DFT results

rev-vdW-DF2 predicts that Al(MeCp)I2 adsorbed on Al-terminated D023-ZrAl3(110) (remark: some starts fell apart, so it may be short-lived) has a shortest bond from adsorbate Al to surface Zr of 2.81 Å, a shortest bond from adsorbate Al to surface Al of 2.95 Å, a shortest bond from adsorbate I to surface Al of 2.79 Å, a longest C-C bond length within the adsorbate of 1.49 Å, a Al-C bond length within the adsorbate of 2.16 Å and a longest Al-I bond length within the adsorbate of 2.86 Å.